Computed values

Calculations on C5Si4Zr (R3m) with PBEsol (remark: without LO-TO splitting) yield a maximum zone-center phonon frequency (no LO-TO splitting) of 901 cm^-1.

With rVV10, we obtain for C7H6N4O (P-1) (remark: without LO-TO splitting) a maximum zone-center phonon frequency (no LO-TO splitting) of 3070 cm^-1.

Calculations on Pt9AuSn2 (P4/mmm) with PBEsol (remark: without LO-TO splitting) yield a maximum zone-center phonon frequency (no LO-TO splitting) of 183 cm^-1.

With MACE-MPA-0 (machine-learned potential), we obtain for Mn2Ni3 (I4/mmm) (remark: not the ground state; doubtful: it relaxed to a cell whose proportions differ from the given one's by over 8%; without LO-TO splitting) a maximum zone-center phonon frequency (no LO-TO splitting) of 236 cm^-1.